Computed values

| crystal | functional | remark | substitutional energy of Ge at the Si site (μ_Ge and μ_Si from the pure solids) [eV] | segregation energy relative to the equivalent site 4.5 Å below the surface (negative if this site is favored) [eV] |
|---|---|---|---|---|
| Ge in place of one Si atom in the top plane of the Si-terminated hexagonal MoSi2(10-11) surface | RPBE on rescaled rev-vdW-DF2 geometries | the same calculation in rev-vdW-DF2 missed its lab check on pure metals | -0.21 | -0.93 |